DFT results

SG4 predicts that a (110)-oriented surface of Ir$_{3}$Pt in P4/mmm (5.8 Å film) has a density of states N(E) averaged over approximately E$_{F}$ ± 0.2 eV of 1.317 states/eV per atom.
N12 predicts that a (110)-oriented surface of Ti$_{5}$Pd$_{3}$ in P4/mmm (10.2 Å film) has a density of states N(E) averaged over approximately E$_{F}$ ± 0.2 eV of 1.203 states/eV per atom.
r2SCAN+rVV10 gives NbRu$_{2}$Al in P4/mmm a density of states N(E) averaged over approximately E$_{F}$ ± 0.2 eV of 0.289 states/eV per atom and an average v$_{F}$ of 4.684 10⁵ m/s.
r2SCAN gives a (001)-oriented film of CaIrO$_{3}$ (calcium iridate) (about 10 Å thick) a density of states N(E) averaged over approximately E$_{F}$ ± 0.2 eV of 0.670 states/eV per atom.
OFR2 predicts that HfTi$_{2}$V$_{2}$N$_{5}$ in I4/mmm has a density of states N(E) averaged over approximately E$_{F}$ ± 0.2 eV of 0.560 states/eV per atom.
r2SCAN gives a (010)-oriented surface of Li$_{3}$OsO$_{4}$ in C2/m (7.2 Å film) (remark: not the ground state; doubtful) a density of states N(E) averaged over approximately E$_{F}$ ± 0.2 eV of 0.173 states/eV per atom and an electron spin polarization in an energy window around E$_{F}$ of -15.15 %.
PBEsol predicts that a (110)-oriented surface of Mg$_{2}$Sc$_{3}$Ni$_{2}$ in Cmmm (10.8 Å film) has a density of states N(E) averaged over approximately E$_{F}$ ± 0.2 eV of 1.046 states/eV per atom, an electron spin polarization in an energy window around E$_{F}$ of 11.07 % and a highest spin moment of any atom of 0.328 Bohr magnetons.
r2SCAN+rVV10 predicts that the (100) surface of Nb2Co2In in P4/mbm (10.5 Å film) has a density of states N(E) averaged over approximately E$_{F}$ ± 0.2 eV of 0.829 states/eV per atom.
MVS predicts that a (110)-oriented surface of Nb$_{5}$Se$_{4}$ in I4/m (20.9 Å film) has a density of states N(E) averaged over approximately E$_{F}$ ± 0.2 eV of 0.465 states/eV per atom.
PBEsol predicts that a (110)-oriented surface of Fe$_{2}$Co$_{5}$Ni$_{2}$Si in P4/mmm (3.5 Å film) has a density of states N(E) averaged over approximately E$_{F}$ ± 0.2 eV of 1.228 states/eV per atom, an electron spin polarization in an energy window around E$_{F}$ of -58.17 % and a highest spin moment of any atom of 2.786 Bohr magnetons.
r2SCAN gives a (010)-oriented surface of Ti$_{4}$Fe$_{2}$As$_{3}$ in Amm2 (22.1 Å film) (remark: doubtful) a density of states N(E) averaged over approximately E$_{F}$ ± 0.2 eV of 0.547 states/eV per atom, an electron spin polarization in an energy window around E$_{F}$ of -30.19 % and a highest spin moment of any atom of 3.021 Bohr magnetons.
HSE06 gives a (11$\bar{2}$0)-oriented surface of Ta$_{2}$CN in P$\bar{6}$m2 (5.9 Å film) a density of states N(E) averaged over approximately E$_{F}$ ± 0.2 eV of 0.421 states/eV per atom.